Simulation summary

1. GeBi2Te4 (space group #166), under uniaxial strain of -0.5% in the [0001] direction: DD-PBE0+SOC (remark: doubtful: the gap is so narrow that the bands may be crossed or inverted) computed E_gap 0.06 eV; vs observed: unstrained GeBi2Te4 (R-3m): band gap = 0.18 eV
2. CaLi2As2 (space group #164): HSE12 computed E_gap 0.00 eV